Formula	Symmetry	Case	Theory	δIS (Ir, rel. to Ir metal) [mm/s]
hexagonal Ir6Sn5B2	P-62m	Ir-193 Moessbauer spectrometry	r²SCAN	-0.57